- NaTlSn2F6 (space group R3): hybrid DFT (HSE06) calculated smallest direct gap 4.56 eV, calculated energy gap including spin-orbit interaction 3.92 eV, calculated lowest direct bandgap including spin-orbit interaction 4.34 eV
- goethite (FeO(OH)): hybrid DFT (HSE06) calculated smallest direct gap 3.32 eV
- ZnTaNbO6 (space group P21212): hybrid DFT (HSE06) calculated smallest direct gap 5.11 eV, calculated energy gap including spin-orbit interaction 5.06 eV, calculated lowest direct bandgap including spin-orbit interaction 5.09 eV
- C$_{3}$H$_{6}$NNaO$_{4}$ (space group P2$_{1}$/c): hybrid DFT (HSE06) calculated smallest direct gap 4.99 eV, calculated energy gap including spin-orbit interaction 4.99 eV
- TlAlSn$_{2}$F$_{8}$ (space group P$\bar{1}$): hybrid DFT (HSE06) calculated smallest direct gap 4.43 eV, calculated energy gap including spin-orbit interaction 4.08 eV, calculated lowest direct bandgap including spin-orbit interaction 4.27 eV
- Li2MgHgI6 (space group R3): r2SCAN+rVV10 calculated smallest direct gap 2.14 eV, calculated energy gap including spin-orbit interaction 1.87 eV
- RaCd$_{2}$Sb$_{2}$ (space group P$\bar{3}$m1): r2SCAN+rVV10 calculated smallest direct gap 0.25 eV, calculated energy gap including spin-orbit interaction 0.00 eV
- Cs$_{2}$Sb$_{2}$OF$_{10}$ (space group P2/c): hybrid DFT (HSE06) calculated smallest direct gap 6.39 eV, calculated energy gap including spin-orbit interaction 6.36 eV, calculated lowest direct bandgap including spin-orbit interaction 6.39 eV
- BaAg$_{2}$CrS$_{4}$ (space group I$\bar{4}$2m): hybrid DFT (HSE06) calculated smallest direct gap 1.24 eV
- Bi$_{2}$CdGeO$_{6}$ (space group Pbcn): hybrid DFT (HSE06) calculated smallest direct gap 3.16 eV, calculated energy gap including spin-orbit interaction 2.97 eV, calculated lowest direct bandgap including spin-orbit interaction 2.97 eV
- RbCaSb (space group P4/nmm): r2SCAN+rVV10 calculated smallest direct gap 2.19 eV, calculated energy gap including spin-orbit interaction 2.02 eV
- AgSbF$_{6}$ (space group P$\bar{3}$1c): hybrid DFT (HSE06) calculated smallest direct gap 3.80 eV, calculated energy gap including spin-orbit interaction 3.70 eV, calculated lowest direct bandgap including spin-orbit interaction 3.70 eV
- TbYO$_{2}$(O$_{2}$) (space group Cm): hybrid DFT (HSE06) (remark: 4f levels left out) calculated smallest direct gap 5.87 eV
- PbCd$_{2}$MnCl$_{8}$ (space group P2/m): hybrid DFT (HSE06) calculated smallest direct gap 4.05 eV, calculated energy gap including spin-orbit interaction 4.03 eV
- Na$_{3}$VO$_{3}$Se (space group R3c): hybrid DFT (HSE06) calculated smallest direct gap 4.09 eV, calculated energy gap including spin-orbit interaction 4.01 eV
- ordered Sn$_{1.5}$Ge$_{0.5}$S$_{3}$ (space group P2$_{1}$/m): hybrid DFT (HSE06) calculated smallest direct gap 1.05 eV, calculated energy gap including spin-orbit interaction 1.03 eV, calculated lowest direct bandgap including spin-orbit interaction 1.05 eV
- K2TlCrI6 (space group R-3): hybrid DFT (HSE06) calculated smallest direct gap 1.81 eV, calculated energy gap including spin-orbit interaction 1.68 eV
- CsFeCrCl$_{6}$ (space group C2): hybrid DFT (HSE06) calculated smallest direct gap 2.72 eV
- Na2AgCeBr8 (space group P-1): r2SCAN+rVV10 calculated smallest direct gap 0.49 eV
- chinleite-(Nd) (NaNd(SO$_{4}$)$_{2}$·H$_{2}$O): hybrid DFT (HSE06) (remark: 4f levels left out) calculated smallest direct gap 7.79 eV
- Au$_{2}$Se (space group P4/nmm): hybrid DFT (HSE06) calculated smallest direct gap 1.12 eV, calculated energy gap including spin-orbit interaction 0.00 eV
- CH$_{6}$O$_{8}$P$_{2}$Pu (space group P2$_{1}$/c): hybrid DFT (HSE06) calculated smallest direct gap 3.32 eV
- RbPdPSe$_{4}$ (space group I4/mcm): hybrid DFT (HSE06) calculated smallest direct gap 2.39 eV, calculated energy gap including spin-orbit interaction 2.14 eV
- Y$_{5}$Pa$_{2}$O$_{12}$ (space group C2/m): hybrid DFT (HSE06) calculated smallest direct gap 1.67 eV